Simulation summary

crystal; system; theory; remark; reaction energy per added molecule (from 0 to 0.6 per nm²) [eV]
bare TiN(100); inhibitor layer of phenol (bound by phenol → C6H5O* + ½ H2), 1.78 nm² cell; optB88-vdW//r2SCAN+rVV10; "r2SCAN+rVV10 missed its lab check on layers' densities and losses; its electronic state is in doubt"; -1.84